Computed values

Within PBE+D3(BJ), TaWMo$_2$S$_8$ [Pmm2, #25] (ε_[100] = +1.2%, uniaxial) is found to have a distance from sulfur to the furthest atom in its first coordination sphere of 2.445 angstrom and an average lateral strain of -0.205 %. Within r2SCAN, ordered InTe$_{0.5}$S$_{0.5}$ [Fmmm, #69] is found to have a distance from sulfur to the furthest atom in its first coordination sphere of 2.504 angstrom. HfSnS$_4$ [Cmmm, #65] (ε_[100] = -1.5%, uniaxial) was studied in PBEsol, where its distance from sulfur to the furthest atom in its first coordination sphere equals 2.628 angstrom and its average lateral strain equals 0.225 %. Sb$_2$S$_3$ [Pnma, #62] (ε_[010] = +0.75%, uniaxial) was studied in PBE+D3(BJ), where its distance from sulfur to the furthest atom in its first coordination sphere equals 2.674 angstrom and its average lateral strain equals -0.256 %. Mo$_2$CoS$_4$ [C2/m, #12] (ε$_{biax}$ = +1.5% in the (001) plane) was studied in PBEsol, where its distance from sulfur to the furthest atom in its first coordination sphere equals 2.562 angstrom and its strain component in the direction normal to (001) equals -1.127 %. Within PBE+D3(BJ), NbW$_3$S$_2$Se$_6$ [Cm, #8] (ε$_{biax}$ = +0.8% in the (001) plane) is found to have a distance from sulfur to the furthest atom in its first coordination sphere of 2.453 angstrom and a strain component in the direction normal to (001) of -0.304 %. Within r2SCAN, Mg$_5$ZnS$_6$ [C2/m, #12] (ε_[100] = +1%, uniaxial) is found to have a distance from sulfur to the furthest atom in its first coordination sphere of 2.619 angstrom and an average lateral strain of -0.221 %. Within PBE+D3(BJ), SnPtS$_4$ [P2/m, #10] (ε$_{biax}$ = -1% in the (001) plane) is found to have a distance from sulfur to the furthest atom in its first coordination sphere of 2.573 angstrom and a strain component in the direction normal to (001) of 0.440 %. Within rev-vdW-DF2, Sn$_2$SbS$_2$I$_3$ [Cmcm, #63] is found to have a distance from sulfur to the furthest atom in its first coordination sphere of 2.813 angstrom. Within rev-vdW-DF2, ordered GeS$_{0.25}$Te$_{0.75}$ [Pm, #6] (ε_[001] = +1%, uniaxial) is found to have a distance from sulfur to the furthest atom in its first coordination sphere of 2.585 angstrom and an average lateral strain of -0.042 %. Within PBEsol, Mn$_2$SnS$_4$ [Cmmm, #65] (ε$_{biax}$ = -2.4% in the (001) plane) is found to have a distance from sulfur to the furthest atom in its first coordination sphere of 2.560 angstrom and a strain component in the direction normal to (001) of 1.373 %. Within PBE, Pb$_6$SSe$_5$ [C2/m, #12] (external pressure of 4 GPa) is found to have a distance from sulfur to the furthest atom in its first coordination sphere of 2.968 angstrom and a relative volume variation of -6.894 %.